{"formula": "Ta", "sg": "Im-3m", "case": "in tension along [111], other stresses relaxed", "xc": "r²SCAN", "remark": "the structure may change to another form before the highest stress; past the first instability in r2SCAN", "transverse strain along [1-10] at 22.5% tensile strain [%]": -6.2, "transverse strain along [1-10] at 25% tensile strain [%]": -6.6, "transverse strain along [1-10] at 27.5% tensile strain [%]": -7.0, "transverse strain along [1-10] at 30% tensile strain [%]": -7.4, "transverse strain along [1-10] at 32.5% tensile strain [%]": -7.8, "transverse strain along [1-10] at 35% tensile strain [%]": -8.3}
{"formula": "orthorhombic NiSi", "sg": "Pnma", "case": "MnP-type structure, axes b < a < c, in compression along [001], other stresses relaxed", "xc": "r²SCAN", "ε_trans (⊥ load, ⊥ [100]) at ε_axial = −0.8% [%]": 0.6, "ε_trans (⊥ load, ⊥ [100]) at ε_axial = −2% [%]": 1.4, "ε_trans (⊥ load, ⊥ [100]) at ε_axial = −4% [%]": 2.8, "ε_trans (⊥ load, ⊥ [100]) at ε_axial = −6% [%]": 4.1, "ε_trans (⊥ load, ⊥ [100]) at ε_axial = −8% [%]": 5.7, "ε_trans (⊥ load, ⊥ [100]) at ε_axial = −9% [%]": 6.6}
{"formula": "cubic Cu", "sg": "Fm-3m", "case": "under a constant hydrostatic tension of 2 GPa, in tension along [100], other stresses relaxed, stress and strain counted from the hydrostatic state", "xc": "r²SCAN", "remark": "past the first instability in r2SCAN", "transverse strain along [010] at 25.6% tensile strain [%]": -5.5, "transverse strain along [010] at 26.2% tensile strain [%]": -5.6, "transverse strain along [010] at 27.5% tensile strain [%]": -5.6, "transverse strain along [010] at 30% tensile strain [%]": -5.8, "transverse strain along [010] at 32.5% tensile strain [%]": -6.0, "transverse strain along [010] at 35% tensile strain [%]": -6.1}
{"formula": "cubic RuSi", "sg": "Pm-3m", "case": "in tension along [111], other stresses relaxed", "xc": "r²SCAN", "strain perpendicular to both the pulling direction and [1-10] at 1% axial extension [%]": -0.4, "strain perpendicular to both the pulling direction and [1-10] at 2.5% axial extension [%]": -0.8, "strain perpendicular to both the pulling direction and [1-10] at 5% axial extension [%]": -1.6, "strain perpendicular to both the pulling direction and [1-10] at 7.5% axial extension [%]": -2.2}
{"formula": "hexagonal MoS2", "sg": "P63/mmc", "case": "2H polytype, in tension along [2-1-10], other stresses relaxed", "xc": "r2SCAN+rVV10", "remark": "the structure may change to another form before the highest stress", "transverse strain along [0001] at 15.3% tensile strain [%]": -2.9, "transverse strain along [0001] at 15.6% tensile strain [%]": -4.1, "transverse strain along [0001] at 15.9% tensile strain [%]": -4.8, "transverse strain along [0001] at 16.2% tensile strain [%]": -4.4, "transverse strain along [0001] at 16.9% tensile strain [%]": -4.3, "transverse strain along [0001] at 17.5% tensile strain [%]": -4.8}
{"formula": "trigonal SiO2", "sg": "P3121", "case": "α-quartz structure, in tension along [2-1-10], other stresses relaxed", "xc": "r²SCAN", "strain perpendicular to both the pulling direction and [01-10] at 15% axial extension [%]": -5.1, "strain perpendicular to both the pulling direction and [01-10] at 17.5% axial extension [%]": -6.3, "strain perpendicular to both the pulling direction and [01-10] at 20% axial extension [%]": -7.5, "strain perpendicular to both the pulling direction and [01-10] at 22.5% axial extension [%]": -8.6, "strain perpendicular to both the pulling direction and [01-10] at 25% axial extension [%]": -9.7, "strain perpendicular to both the pulling direction and [01-10] at 27.5% axial extension [%]": -10.9}
{"formula": "cubic TaN", "sg": "Fm-3m", "case": "in tension along [100], other stresses relaxed", "xc": "r²SCAN", "remark": "in r2SCAN the structure is unstable, or nearly so, even before it's strained", "strain perpendicular to both the pulling direction and [010] at 12.5% axial extension [%]": -2.2, "strain perpendicular to both the pulling direction and [010] at 13.8% axial extension [%]": -2.4, "strain perpendicular to both the pulling direction and [010] at 15% axial extension [%]": -2.6}
{"formula": "Si", "sg": "Fd-3m", "case": "ordered alloy with Pb substituting for 1 of 16 Si atoms, neutral Si15Pb cell of symmetry F-43m, in tension along [111], other stresses relaxed", "xc": "r²SCAN", "transverse strain along [1-10] at 15% tensile strain [%]": -1.7, "transverse strain along [1-10] at 16.5% tensile strain [%]": -1.9, "transverse strain along [1-10] at 17.5% tensile strain [%]": -2.0, "transverse strain along [1-10] at 18.8% tensile strain [%]": -2.2, "transverse strain along [1-10] at 20% tensile strain [%]": -2.3}